* wurtzite GaN, arsenic substituting for nitrogen complexed with iron substituting for gallium, charge +2, spin 5/2, about Cs symmetry, nucleus: Ga with 4 N at 1.91 to 1.98 Å, 2.78 Å from the atom with the most spin: DD-PBE0 on HSE06 geometries (remark: a state with opposed spins is lower; not HSE06's ground state; the isotropic part lacks core polarization) isotropic ⁶⁹Ga hyperfine coupling a 4.37 MHz, axial ⁶⁹Ga hyperfine coupling b (A∥ = a + 2b) 0.65 MHz